First-principles data

Q: What does r2SCAN meta-GGA give for MoVSi2 [P2/m]?
A: The Mo-site bond length averaged over the 12 nearest neighbours is 2.723 angstrom.

Q: What does r2SCAN meta-GGA give for MoNbRuCu [P2/m]?
A: The Mo-site bond length averaged over the 12 nearest neighbours is 2.747 angstrom.

Q: What does r2SCAN meta-GGA give for NbV2Mo3 [C2/m]?
A: The Mo-site bond length averaged over the 12 nearest neighbours is 2.839 angstrom.